Within DFT-HSE06, Sr substituting for Ga (Sr_Ga) in hexagonal gallium(III) nitride (charge 0, spin 1/2, about Cs symmetry, nucleus: Ga with 4 N at 1.94 to 2.00 Å, 4.94 Å from the atom with the most spin) (remark: the isotropic part lacks core polarization) is found to have a ⁶⁹Ga A-tensor eigenvalue of least magnitude of -4.35 MHz, a middle principal value of A(⁶⁹Ga) by magnitude of -4.82 MHz and a largest-magnitude principal value of the ⁶⁹Ga hyperfine tensor of -4.89 MHz.